Simulation summary

Q: What does r2SCAN meta-GGA give for tetragonal FeZn₃ (space group P4/mmm, tetragonal)?
A: The average volume per atom is 13.3 A^3/atom.

Task: estimate the r2SCAN meta-GGA result for monoclinic La₃ZnSn₃ (space group C2/m, monoclinic).
Answer: average volume per atom 29.4 A^3/atom

Q: What does r2SCAN meta-GGA give for ZrFeRhAl (space group F-43m)?
A: The average volume per atom is 14.7 A^3/atom.

Q: What does r²SCAN+U give for orthorhombic FePa₂GeO₈ (space group Cmmm, orthorhombic)?
A: The average volume per atom is 12.8 A^3/atom.